Task: estimate the SevenNet-0 (machine-learned potential) result for ScYAl<sub>2</sub>O<sub>6</sub> [R3].
Answer: formation energy -3.28 eV/atom

Task: estimate the DFT-PBE result for W<sub>3</sub>MoO<sub>12</sub> [R-3] (under biaxial strain of +2% in the (11-20) plane) (remark: doubtful).
Answer: electron effective mass 0.24 m_e